WBeB in P-6m2; r²SCAN; ρ_calc 12.21 g/cm³; cohesive energy 6.27 eV atom⁻¹; DOS at the Fermi level 0.251 per eV per atom